Computed values

Within DFT (r2SCAN), cubic K3OCl (Pm-3m) is found to have a calculated VBM–CBM gap of 1.43 eV. Within DFT (r2SCAN), orthorhombic Na2CuInF7 (Imma) is found to have a maximum magnetic moment on an individual atom of 0.76 μ_B, a μ_0M_s of 0.00 T and a magnetic energy difference ΔE = E_other − E_FM (lowest-energy other order) of -55 meV per magnetic atom. Within DD-r2SCANH with spin-orbit coupling, orthorhombic Cs2PbTa2O7 (Fmm2) is found to have a minimum direct energy gap less the fundamental gap with the dielectric-dependent hybrid DD-r²SCANH of 0.63 eV. Within DFT (PBE), trigonal Sr2TiH6 (P-3m1) is found to have a mean atomic volume of 12.3 A^3/atom.